DFT results

Li₂TeO₄ (P2₁/c, No. 14); G0W0 with the Bethe-Salpeter equation (from r2SCAN); energy of the lowest-lying direct excitonic state at the G₀W₀+BSE level: 4.57 eV; binding energy of the lowest-lying singlet exciton with one-shot GW energies: 0.89 eV
LiYS₂ (R3̄m, No. 166); G0W0 with the Bethe-Salpeter equation (from r2SCAN); energy of the lowest-lying direct excitonic state at the G₀W₀+BSE level: 4.24 eV; calculated electron–hole binding energy counted in the optical gap E_opt: 0.42 eV